With PBEsol ΔSCF on r2SCAN+rVV10 geometries, we obtain for a surface Mo atom (bonded to 10 Mo, and to 2 C of the adsorbate; level with the adsorbate-free surface's top heavy atom) beside intact adsorbed (2,4-dimethylpentadienyl)(ethylcyclopentadienyl)ruthenium on adsorbate-free Mo(110) (θ = 0.89 nm⁻²) (remark: its lab check passed, but had no case like this; partly dissociated, with a bond stretched by over 18%) a Mo 3d5/2 binding energy (referenced to the Fermi level, calibrated to one measured line) of 227.61 eV and a Mo 3d5/2 relative binding energy (substrate line set to zero) of -0.29 eV.